DFT results

We ran DFT-r2SCAN on NbTaSnO6 (space group Cc, No. 9) and found that its bulk modulus is 114 GPa.